polar o-phase (Pca21) ZrO₂ (111) film with 5 layers of metal ions and vacuum on both sides, c as the polar axis, negative surface decorated with H⁺ and positive surface with OH⁻, 1 of each per 1×2 cell of area 92 Å² by r²SCAN+rVV10 (remark: not checked against measurements; sensitive to the arrangement of H; the k-mesh can miss a band edge) => ionisation energy E_I on the P+ side 5.95 eV, ionization potential of the negatively polarized surface 6.69 eV, depth of the conduction band minimum below the vacuum level of the positive polar face 2.45 eV, E_vac − E_CBM at the negative polar face 3.19 eV, calculated energy gap (counting any surface states) 3.5 eV
a free-standing (010) film of 6 cation layers cut from brookite (Pbca) TiO2, indexed on a 9.2 × 5.4 × 5.1 Å cell, bare by r²SCAN+rVV10 (remark: the same calculation in HSE06 missed its lab check; the k-mesh can miss a band edge) => bulk-referenced ionization potential (average of the two surfaces) 7.44 eV
free-standing wurtzite (P6_3mc) AlN(0001) slab with 2 cation layers, bare, faces named by its polarization as cut by r²SCAN+rVV10 (remark: not checked against measurements; the film left that phase as it relaxed, and what it became depends on the search; the k-mesh can miss a band edge) => ionisation energy E_I on the P+ side 6.00 eV, ionization potential of the negatively polarized surface 6.00 eV, depth of the conduction band minimum below the vacuum level of the positive polar face 1.52 eV, E_vac − E_CBM at the negative polar face 1.52 eV, calculated energy gap (counting any surface states) 4.5 eV
freestanding HfO₂ thin film with (111) surfaces and 3 cation layers derived from the cubic P-43m structure, pristine surface, fixed symmetry by HSE06 on r²SCAN+rVV10 geometries (remark: this method missed its lab check; keeps its phase only while its symmetry is held; the k-mesh can miss a band edge) => ionization energy from the bulk VBM at the surface with the higher vacuum level 8.39 eV, ionisation energy I from bulk E_v at the face with lower E_vac 8.36 eV
T-phase (P42/nmc) Hf₀.₅Zr₀.₅O₂ (001) film with 3 layers of metal ions and vacuum on both sides, indices in the a, b, c = 3.6, 3.6, 5.2 Å setting, Hf/Zr alternating plane by plane, adsorbate-free by r²SCAN+rVV10 (remark: not checked against measurements; the k-mesh can miss a band edge) => mean IE of the two faces 7.62 eV, electron affinity χ (two-surface average) 3.48 eV, calculated energy gap (counting any surface states) 4.1 eV
isolated slab of 8 cation layers cleaved from bulk α-Ga₂O₃ (corundum, R-3c) along the (0001) plane, Miller indices referred to a 5.0 × 5.0 × 13.4 Å cell, clean surface by one-shot HSE06 on r²SCAN+rVV10 orbitals and geometries (remark: this method missed its lab check; the k-mesh can miss a band edge) => bulk-referenced ionization potential (average of the two surfaces) 8.00 eV
polar o-phase (Pca21) Hf₀.₅Zr₀.₅O₂ (100) film with 6 layers of metal ions and vacuum on both sides, polar axis c, Hf and Zr in alternate planes, 1×2 cell, bare, doped with 2 La for Hf and 1 O vacancy per 51 Å² cell, dopants in the middle layers by one-shot HSE06 on r²SCAN+rVV10 orbitals and geometries (remark: not checked against measurements; the doped film is only metastable; the k-mesh can miss a band edge) => ionisation energy (face with the higher vacuum level before doping) 7.87 eV, ionisation energy (face with the lower vacuum level before doping) 8.42 eV, electron affinity (face with the higher vacuum level before doping) 3.10 eV, electron affinity (face with the lower vacuum level before doping) 3.64 eV, calculated energy gap (counting any surface states) 4.8 eV
a free-standing (10-10) film of 4 cation layers cut from hexagonal (P-3m1) La2O3, indexed on a 3.9 × 3.9 × 6.1 Å cell, bare by r²SCAN+rVV10 (remark: not checked against measurements; it may have no barrier to the lower form; only metastable; the k-mesh can miss a band edge) => IE (higher-E_vac face) 4.96 eV, ionisation energy on the lower-vacuum-level side 4.93 eV, E_EA on the high-vacuum-level side of the film 1.67 eV, electron affinity (EA) on the lower-vacuum-level side 1.64 eV, calculated energy gap (counting any surface states) 3.3 eV
a free-standing (110) film of 8 cation layers cut from cubic (fluorite, Fm-3m) CeO2, with 6 H2O taken up on each face per 42 Å² cell by one-shot HSE06 on r²SCAN+rVV10 orbitals and geometries (remark: this method missed its lab check; some molecules are loosely bound and turn easily; sensitive to the arrangement of H; the k-mesh can miss a band edge) => bulk-referenced ionization potential (average of the two surfaces) 7.58 eV